{"formula": "GaSb", "sg": "F-43m", "case": "in shear on (001) along [100], other stresses relaxed", "xc": "HSE06 on r²SCAN geometries", "remark": "on a coarse k-mesh that may miss the band edges", "E_g at the highest stress reached with r2SCAN [eV]": 0.00}